First-principles data

FeNbO<sub>3</sub> (R-3, #148)
functional: r2SCAN
ρ: 5.912 g/cc
average nearest-neighbor distance: 2.017 angstrom
a-axis length: 5.193 angstrom
unit-cell parameter c: 14.20 angstrom
average distance from the Fe site to its 6 nearest neighbors: 2.105 angstrom

SrRhIrGe<sub>2</sub> (I-4m2, #119), +0.5% (110) biaxial strain
functional: PBEsol+DMFT
maximum PM-phase persistent d-shell moment: 0.033 Bohr magnetons
max. d-shell μ<sub>inst</sub>: 1.154 Bohr magnetons
quasiparticle mass enhancement: 1.024

C15 uranium dialuminide
functional: PET-OMat-S (machine-learned potential)
cell volume per atom: 19.2 Å3/atom

Pt2Pd5 (C2/m), -1% biaxial strain in the (001) plane
functional: WC
near-Fermi-level density of states (DOS, window half-width ≈ 0.2 eV): 1.972 states/eV per atom

IrO2 (R-3m)
functional: r2SCAN+rVV10
Fermi velocity averaged over the Fermi surface: 2.408 10⁵ m/s

IrGe (Pnma)
functional: r2SCAN
near-Fermi-level density of states (DOS, window half-width ≈ 0.4 eV): 0.486 states/eV per atom
isotropic shear modulus μ (Hill approximation): 69.63 GPa
Young's modulus (Voigt–Reuss–Hill average): 185.5 GPa
VRH Poisson's ratio: 0.332
longitudinal wave speed c<sub>L</sub> in a polycrystal: 4.440 km s⁻¹
polycrystalline shear wave velocity: 2.226 km s⁻¹

Mg<sub>2</sub>AgAl (P6<sub>3</sub>/mmc, #194)
functional: PBEsol
near-Fermi-level density of states (DOS, window half-width ≈ 0.2 eV): 0.296 states/eV per atom

tetragonal SrSnO3 (I4/mcm), -3% biaxial strain in the (001) plane
functional: HSE06
out-of-plane strain normal to (001): 2.285 %